First-principles data

According to r2SCAN+rVV10, the In (101)/TiSi (001) interface has a work of interfacial separation per unit area of 1.66 J m⁻², a work of adhesion Wad (at most 2γ_metal) of 1.03 J m⁻², a wetting angle of 0 degrees and an interface spacing of 2.05 Å.